HSE06 run on O_i near the a-HfO2/a-In2O3 interface, 2.5 Å into the amorphous HfO2 from interface 1, bonded to 2 Hf + 1 O at charge +2, bonded to 3 Hf at charge -2 (remark: one site in one model; its depth differs with its charge; this method missed its lab check) finished: effective correlation energy U (charge +1) = -0.87 eV
B3LYP-D4/C-PCM run on TS2 for the aqueous HCl cleavage of the Ta-N bond in the TaO(OH)2-NHTaO(OH)2 cluster modelling an oxidized Ta nitride surface, 3 further explicit waters, etchant at 1 mol/L, its parts already together, a path on which the metal first binds the new group; at this point: Ta-N breaks and H transfer finished: Ta-N distance (bond to the leaving group) = 3.280 Å, magnitude of the imaginary frequency = 32 cm-1
HSE06 ΔSCF run on amorphous SiO2 capped with amorphous Hf0.5Zr0.5O2, O atom (bonded to 2 Hf at 1.91 to 1.98 Å with an angle of 119°; 2.3 Å from the defect's centre; 0.2 Å into the amorphous SiO2 from the interface) at interstitial H (charge -1; 2.5 Å into the amorphous SiO2 from the interface) in a stack (remark: atoms' shifts narrowly missed their lab check; one small model of the interface; includes this model's interface dipole) finished: core-level O 1s binding-energy shift (relative to the mean line inside the amorphous Hf0.5Zr0.5O2 without the defect) = -1.14 eV
DD-PBE0 on HSE06 geometries run on HfZrO4 in Pc, F on O's site next to Y on Hf's site, polar orthorhombic phase, Hf and Zr in alternate (001) planes, charge +1, spin 1/2, on the O site with 2 Hf and 1 Zr at a mean 2.11 Å, about C1 symmetry, nucleus: Zr with 7 O at 2.05 to 2.24 Å, 2.17 Å from the atom with the most spin (remark: a lower, rearranged state exists; the isotropic part lacks core polarization) finished: axial ⁹¹Zr hyperfine coupling b (A∥ = a + 2b) = -0.57 MHz
rev-vdW-DF2//r2SCAN+rVV10 run on GaF3(01-12) with a single GaF3 unit added, reaction Ga(PMe3)* + PMe3(g) → Ga(PMe3)2* at the added Ga atom (originally bonded to 6 F), 2.01 nm² cell (remark: not checked against measurements; a state may be metastable) finished: reaction energy of the ligand's uptake = -1.42 eV
r2SCAN-D4/SMD//B3LYP-D4 run on SiHF2-SiH3 + HF2⁻ + NH4⁺ (aqueous Si–Si cleavage, Si cluster model), 3 further explicit waters, etchant at 1 mol/L, its parts already together, associative path (remark: this method missed its lab check) finished: Gibbs energy of the reactant complex relative to the separated reactants (25 °C) = 22.2 kJ/mol, Gibbs energy of the first transition state relative to the separated reactants (Si-F forms, 25 °C) = 26.5 kJ/mol, Gibbs energy of the first intermediate relative to the separated reactants (adduct, 25 °C) = -4.7 kJ/mol, Gibbs energy of the second transition state relative to the separated reactants (Si-F forms and H transfer, 25 °C) = 29.6 kJ/mol, Gibbs energy of the second intermediate relative to the separated reactants (adduct, 25 °C) = 22.1 kJ/mol, Gibbs energy of the third transition state relative to the separated reactants (Si-Si breaks, 25 °C) = 57.1 kJ/mol
r²SCAN run on O at the Σ9 (221)[1-10] symmetric tilt grain boundary in bcc W, one solute atom per 0.90 nm² (remark: only its sign was checked against measurements) finished: Rice-Wang change in the work of separation per solute atom (negative if embrittling) (solute at its most stable site on either fracture surface) = -1.79 eV, change in the work of separation per area (solute at its most stable site on either fracture surface) = -0.32 J/m²
r2SCAN ΔSCF run on amorphous In-Ga-Zn oxide (In:Ga:Zn = 2:1:1), hydroxyl's O at interstitial H (charge -1; with two electrons trapped on metals) (remark: a learned potential made the glass; without the cell's charged background, about 0.2 eV higher per unit of positive charge; most sites may ionize in a larger cell; some sites aren't minima in HSE06; most sites include a lasting rearrangement of the glass; most sites are probably less stable than at charge +1) finished: core-level O 1s binding-energy shift (relative to its element's mean in the defect-free film, mean over the 4 sites where it's bonded to 1 In, 1 Ga and 1 Zn) = 1.84 eV, core-level O 1s binding-energy shift (relative to its element's mean in the defect-free film, mean over the 4 sites where it's bonded to 1 In and 2 Zn) = 0.72 eV
r2SCAN+rVV10 run on vitreous As2Se3, one triplet O2 molecule, at one cell's bottleneck, centred 1.79 Å from the nearest atom of the undisturbed glass, closest contact O to Se 2.81 Å (remark: a learned potential made the glass; the search can miss sites where the gas takes an electron or reacts; a lower path may be missing; the top is approximate, as no saddle converged) finished: length of the hop over the barrier = 1.6 Å, largest net move of an atom of the glass in the hop over the barrier = 0.7 Å, barrier of that single hop from its shallower side (at coarser settings) = 0.00 eV, barrier of that single hop from its deeper side (at coarser settings) = 0.14 eV
r2SCAN-D4/SMD//B3LYP-D4 run on the aqueous cleavage of the Si-N bond of SiF3-NHSiH3 (a cluster model of silicon nitride) by OH⁻, 6 further explicit waters, etchant at 1 mol/L, associative path (remark: this method missed its lab check; ωB97M-V's Si-N barriers are far below those from measured etch rates) finished: Gibbs energy barrier at 25 °C (largest rise from the reactants or any minimum reached first) = 55.0 kJ/mol, log10 of the Eyring rate per bond in s⁻¹ (25 °C, 1 mol/L of etchant) = 3.2
r²SCAN run on amorphous In-Zn oxide (In:Zn = 1:3), O atom (bonded to 3 Zn; to 1 In and 3 Zn without the defect; 2.14 Å from the defect) at interstitial H (charge -1; as a hydroxyl; nearest metals In at 2.6 Å, Zn at 2.7 Å, In at 2.7 Å, Zn at 2.9 Å and Zn at 2.9 Å) (remark: not checked against measurements; a learned potential made the glass; it may ionize in a larger cell; metals trap two of the electrons, and in HSE06 such forms are almost never as stable as charge +1; includes a lasting rearrangement of the glass; without the cell's charged background, about 0.2 eV higher per unit of positive charge; with the core hole its sign may differ) finished: initial-state O 1s binding-energy shift (relative to its element's mean in the defect-free film) = -0.59 eV, initial-state O 1s binding-energy shift (relative to the same atom without the defect) = -0.80 eV
ωB97X-D3(BJ) run on reactant complex of the gas-phase protolysis Ir(acac)(CO)2 + (CH3)2NNH2 → Ir(CH3N(CH3)NH)(CO)2 + Hacac, singlet; Hacac: acetylacetone (enol), acac: acetylacetonate finished: entropy at 298 K and 1 bar relative to the separated reactants = -161.3 J/(mol K), total Hirshfeld charge on the first reactant's atoms = 0.01 e
LAK on r2SCAN geometries run on non-crystalline In–Ga–Zn oxide with [In]:[Ga]:[Zn] = 1:4:1, Ga atom (bonded to 4 O; 3.35 Å from the defect) at an O vacancy (charge 0; the missing O was bonded to 1 In and 2 Ga; nearest metals Ga at 1.3 Å, In at 1.9 Å, Ga at 2.0 Å, Zn at 3.3 Å and Ga at 3.4 Å) (remark: such values missed their lab check; a learned potential made the glass) finished: quadrupole coupling C_Q of ⁷¹Ga = 20.8 MHz
r2SCAN+rVV10//rev-vdW-DF2 run on dissociation of SiH3CH3* into CH3* and SiH3* on the Si-terminated TaSi2(10-12) slab precovered by CH3O at 7.9 per nm², 1.53 nm² cell (remark: the same calculation in rev-vdW-DF2 missed its lab check on clean surfaces' barriers; the layer has a lower arrangement that the search missed; the barrier may be too high, as the path starts above the reactants' lowest state; the surface itself rearranges; counts from the reactant's rearranged layer; the top may be too high, as its layer is in a higher form than the reactant's; the search may have missed a lower arrangement of the layer; may include a further rebuilding of the surface; the clean surface's value is doubtful; it binds differently on the clean surface) finished: energy of the transition state less that on the clean surface, both relative to the gas = 3.06 eV
rev-vdW-DF2 run on reaction NH3* + O* → NH2* + OH* on Al-terminated NiAl(100) (remark: not checked against measurements) finished: reaction energy (each species adsorbed separately) = -0.55 eV
harmonic transition-state theory on RPBE//rev-vdW-DF2 run on reaction MoCp2Cl2* → Mo(cyclo[CCHCHCHCH])CpCl2* + H* on Mo(110) precovered with 5.7 CH3 per nm², 1.75 nm² cell (remark: an adsorbed state may be short-lived; may be too fast, as any rise to the separated fragments isn't counted; the reactant is unbound in this method, so this means little) finished: log10 of the forward rate constant in s⁻¹ (200 °C) = 11.3, log10 of the forward rate constant in s⁻¹ (300 °C) = 11.6, log10 of the forward rate constant in s⁻¹ (400 °C) = 11.9
G0W0@ωB97X-D3(BJ)//ωB97X-D3(BJ) run on gaseous SiH2ClI, name: chloroiodosilane (remark: not checked against measurements) finished: binding energy of occupied level 8 (counted from the highest, with levels of like energy grouped) = 21.7 eV, binding energy of occupied level 9 (counted from the highest, with levels of like energy grouped) = 25.8 eV
r2SCAN on r2SCAN+rVV10 geometries run on HfS2 (P-3m1) with 2.08% of the S sites occupied by Br (6.2×10²⁰ cm⁻³), bulk layered crystal, periodic array of neutral dopants, at the undoped r2SCAN+rVV10 lattice, no spin-orbit coupling (remark: not checked against measurements) finished: band velocity relative to the undoped band's (corrected for the array's band folding, at the Fermi surface) = 0.96, spectral weight kept by the unfolded band (at the Fermi surface) = 87 %, share of the band on Br (at the Fermi surface) = 0.2 %, share of the band on the replaced atom before doping (at the Fermi surface) = 0.4 %
DLPNO-CCSD(T)/CBS//B3LYP-D4 plus ωB97M-V/SMD solvation run on breaking of the silicon–silicon bond in SiH(OH)2-SiH3 (a molecular model of silicon) by the F⁻ anion with the NH4⁺ cation in water, 3 further explicit waters, etchant at 1 mol/L, its parts already together, associative path (remark: this method missed its lab check) finished: Gibbs energy barrier at 25 °C (largest rise from the reactants or any minimum reached first) = 53.7 kJ/mol, log10 of the Eyring rate per bond in s⁻¹ (25 °C, 1 mol/L of preassociated etchant) = 3.4
PBE0-D4//rev-vdW-DF2 run on solid SeOF2, molecular crystal, space group Pca21, 4 formula units per primitive cell (remark: the same calculation in rev-vdW-DF2 missed its lab check on differences between like compounds; melting and decomposition are ignored; the crystal's bond lengths may be wrong, to judge by measurements) finished: log10 of the vapor pressure in Pa (-50 °C) = -1.7, log10 of the vapor pressure in Pa (0 °C) = 1.3, log10 of the vapor pressure in Pa (25 °C) = 2.4, log10 of the vapor pressure in Pa (50 °C) = 3.3, sublimation temperature at a vapor pressure of 1 Torr = 292 K
r²SCAN run on indium zinc oxide (amorphous, 2 In per 1 Zn), O atom (bonded to 2 In and 2 Zn; 3.91 Å from the defect) at interstitial H (charge -1; as a hydroxyl; nearest metals In at 2.2 Å, In at 2.5 Å, Zn at 2.5 Å, In at 2.9 Å and Zn at 3.2 Å) (remark: such values missed their lab check; a learned potential made the glass; it may ionize in a larger cell; metals trap two of the electrons, and in HSE06 such forms are almost never as stable as charge +1) finished: quadrupole coupling C_Q of ¹⁷O = -1.19 MHz, field-gradient asymmetry η = 0.69
HSE06 run on InGaZnO4 in P2/m, Li on Zn's site next to interstitial F, Ga and Zn ordered in rows, charge -1, spin 1/2, about C1 symmetry, nucleus: F with 1 Li at 1.80 Å, 1 Ga at 1.87 Å and 1 Zn at 2.13 Å, part of the defect, 2.19 Å from the atom with the most spin (remark: in a test radical the isotropic part was over 25% off the all-electron value) finished: principal ¹⁹F hyperfine value (smallest in size) = -11.2 MHz, principal ¹⁹F hyperfine value (middle in size) = -12.3 MHz, principal ¹⁹F hyperfine value (largest in size) = 383 MHz, core-polarization part of the isotropic ¹⁹F hyperfine coupling = -89.8 MHz
ωB97M-V/SMD//B3LYP-D4 run on cleavage of the Si–O bond by H3PO4 in water for the Si(OH)F2-OSiH3 cluster model of SiO2, 2 further explicit waters, etchant at 1 mol/L, associative path (remark: this method missed its lab check) finished: Gibbs energy barrier at 25 °C (largest rise from the reactants or any minimum reached first) = 46.7 kJ/mol, log10 of the Eyring rate per bond in s⁻¹ (25 °C, 1 mol/L of etchant) = 4.6, log10 of the second-order Eyring rate constant per bond in L mol⁻¹ s⁻¹ (25 °C, dilute limit) = 4.6
LAK on r2SCAN geometries run on amorphous In-Ga-Zn oxide (In:Ga:Zn = 4:2:3), In atom (neighbours O at 2.07, 2.09, 2.14, 2.24 and 2.28 Å; nearest metal In at 3.23 Å; 2.23 Å from the defect) at an O vacancy with one H 3.5 Å away (charge 0; as H on metal; the missing O was bonded to 1 In, 1 Ga and 2 Zn; the metals nearest to the vacant site are In at 1.7 Å, In at 2.2 Å, In at 2.3 Å, Zn at 2.9 Å and Ga at 3.4 Å) (remark: a learned potential made the glass; this form is never the stable one in HSE06) finished: net s spin on the atom (in its PAW sphere) = 0.000 electrons, net p spin on the atom (in its PAW sphere) = 0.004 electrons, net d spin on the atom (in its PAW sphere) = 0.007 electrons